At the DFT (PBEsol) level, the (100) surface of RhNi3 (space group I4/mmm) (3.5 Å film) shows an electronic density of states near the Fermi level (within about 0.2 eV) of 1.720 states/eV per atom, a spin polarization near the Fermi level of -60.71 % and a maximum local spin moment of 0.887 Bohr magnetons. At the HSE06 hybrid DFT level, the (010) GaPdF₆ surface (space group No. 2) (3.7 Å thick film) shows an electronic density of states near the Fermi level (within about 0.2 eV) of 0.635 states/eV per atom. According to r2SCAN meta-GGA, the (110) ZnMn₂Zr₃ surface (space group No. 123) (4.5 Å thick film) has an electronic density of states near the Fermi level (within about 0.2 eV) of 0.835 states/eV per atom, a spin polarization near the Fermi level of -35.99 % and a maximum local spin moment of 2.935 Bohr magnetons. According to r2SCAN meta-GGA, the (110) surface of Pd4AuZn5 (space group P4/mmm) (4.1 Å film) has an electronic density of states near the Fermi level (within about 0.2 eV) of 0.376 states/eV per atom. According to DFT (PBEsol), the (100) surface of Ti2Co (space group I4/mcm) (11.6 Å film) has an electronic density of states near the Fermi level (within about 0.2 eV) of 1.418 states/eV per atom. At the AM05 level, the (112̄0) Mo₂ZrSiC₄ surface (space group No. 156) (6.8 Å thick film) shows an electronic density of states near the Fermi level (within about 0.2 eV) of 0.430 states/eV per atom. At the HISS level, a slab model of the (101̄0) surface of Nb₂YB₆ (~14 Å thick ({11-20} of the parent hexagonal lattice), outermost Nb replaced by V) shows an electronic density of states near the Fermi level (within about 0.2 eV) of 0.178 states/eV per atom. At the DFT (PBEsol) level, a slab model of the (110) surface of MnTa (approximately 13 Å thick, with Co on the outermost Mn sites) shows an electronic density of states near the Fermi level (within about 0.2 eV) of 0.443 states/eV per atom. At the DFT (PBEsol) level, a slab model of the (001) surface of MoTi₂Ge₂Si₄ (thickness ≈ 13 Å, indices referred to the ordered cell, Pt substituted for the outermost Si) shows an electronic density of states near the Fermi level (within about 0.2 eV) of 0.678 states/eV per atom. At the r2SCAN meta-GGA level, Al₂CoRu₂ (space group No. 139) (remark: doubtful) shows an electronic density of states near the Fermi level (within about 0.2 eV) of 0.341 states/eV per atom and a spin polarization near the Fermi level of -1.24 %. At the HSE06 hybrid DFT level, a slab model of the (110) surface of Au₈Pd (t_film ≈ 12 Å, surface ∥ parent {100}_cubic) (remark: doubtful) shows an electronic density of states near the Fermi level (within about 0.2 eV) of 0.201 states/eV per atom. At the MS-B86bl level, Ir₅TiSc₄ (space group No. 123) (remark: doubtful) shows an electronic density of states near the Fermi level (within about 0.2 eV) of 0.412 states/eV per atom. At the rev-vdW-DF2 level, the (101) InAgBa₄ surface (space group No. 123) (15.9 Å thick film) shows an electronic density of states near the Fermi level (within about 0.2 eV) of 1.103 states/eV per atom. According to vdW-DF2, the (100) NbTa₇ surface (space group No. 139) (7.0 Å thick film) (remark: doubtful) has an electronic density of states near the Fermi level (within about 0.2 eV) of 1.204 states/eV per atom. At the r2SCAN meta-GGA level, a slab model of the (0001) surface of Cu₃Pd₃Cr (thickness ≈ 11 Å, indices referred to the ordered cell, Ti substituted for the outermost Cr) shows an electronic density of states near the Fermi level (within about 0.2 eV) of 0.562 states/eV per atom, a spin polarization near the Fermi level of 4.63 % and a maximum local spin moment of 3.447 Bohr magnetons. According to DFT (PBEsol), a slab model of the (010) surface of AgAu₂SrGe (~9 Å thick ({100} of the parent tetragonal lattice), outermost Ge replaced by Sn) has an electronic density of states near the Fermi level (within about 0.2 eV) of 0.492 states/eV per atom. At the rev-vdW-DF2 level, a slab model of the (0001) surface of Ag₂Pt₃ (slab thickness of about 12 Å) shows an electronic density of states near the Fermi level (within about 0.2 eV) of 0.668 states/eV per atom. According to DFT-LDA, a slab model of the (010) surface of IrTi (~8 Å thick ({110} of the parent tetragonal lattice), outermost Ir replaced by Pt) has an electronic density of states near the Fermi level (within about 0.2 eV) of 1.289 states/eV per atom. According to HSE06 hybrid DFT, the (112̄0) NbLaSi₃ surface (space group No. 194) (12.4 Å thick film) has an electronic density of states near the Fermi level (within about 0.2 eV) of 0.505 states/eV per atom. At the DFT (PBEsol) level, the (110) MnTaTi₂ surface (space group No. 123) (12.6 Å thick film) shows an electronic density of states near the Fermi level (within about 0.2 eV) of 1.024 states/eV per atom. At the DFT-LDA level, the (11-20) surface of Sc4SnBiN2 (space group P-6m2) (5.0 Å film) shows an electronic density of states near the Fermi level (within about 0.2 eV) of 0.945 states/eV per atom. At the r²SCAN+rVV10 level, a sheet of Sn2Se3 (space group P-3m1) (1 layer) shows an electronic density of states near the Fermi level (within about 0.2 eV) of 0.313 states/eV per atom. According to HSE06 hybrid DFT, the (100) Ni₅Pd₂Co₂ surface (space group No. 12) (10.2 Å thick film) has an electronic density of states near the Fermi level (within about 0.2 eV) of 0.238 states/eV per atom, a spin polarization near the Fermi level of -14.05 % and a maximum local spin moment of 2.506 Bohr magnetons. At the SCAN+rVV10 level, Sc4TiAs5 (space group I4/m) shows an electronic density of states near the Fermi level (within about 0.2 eV) of 0.301 states/eV per atom. According to GAM, a slab model of the (101̄0) surface of AlCo₃Sc₂ (approximately 9 Å thick, indexed in the unit cell of the ordered structure) has an electronic density of states near the Fermi level (within about 0.2 eV) of 1.425 states/eV per atom, a spin polarization near the Fermi level of -50.25 % and a maximum local spin moment of 1.356 Bohr magnetons. At the SOGGA level, the (100) Ni₃Fe₂Mn surface (space group No. 12) (7.4 Å thick film) shows an electronic density of states near the Fermi level (within about 0.2 eV) of 1.153 states/eV per atom, a spin polarization near the Fermi level of -62.15 % and a maximum local spin moment of 3.218 Bohr magnetons. At the HISS level, the (0001) Bi₈Pd₃Pt surface (space group No. 148) (11.7 Å thick film) shows an electronic density of states near the Fermi level (within about 0.2 eV) of 0.346 states/eV per atom. At the r2SCAN meta-GGA level, the (100) surface of V7W2Mo2 (space group C2/m) (10.8 Å film) shows an electronic density of states near the Fermi level (within about 0.2 eV) of 1.067 states/eV per atom. At the HSE06 hybrid DFT level, the (001) ZnHf₂C surface (space group No. 63) (4.5 Å thick film) shows an electronic density of states near the Fermi level (within about 0.2 eV) of 0.423 states/eV per atom. At the HSE06 hybrid DFT level, a slab model of the (101) surface of Sn₂PdMg₂ (thickness ≈ 9 Å, indices referred to the ordered cell, In substituted for the outermost Mg) shows an electronic density of states near the Fermi level (within about 0.2 eV) of 0.269 states/eV per atom. At the HSE06 hybrid DFT level, a (110) film of Hf3Nb2C3N2 (about 9 Å thick (on the ordered crystal's own axes), with Ge for the outermost C) shows an electronic density of states near the Fermi level (within about 0.2 eV) of 0.317 states/eV per atom. At the r2SCAN meta-GGA level, SnZnY₂ (space group No. 11) shows an electronic density of states near the Fermi level (within about 0.2 eV) of 0.882 states/eV per atom.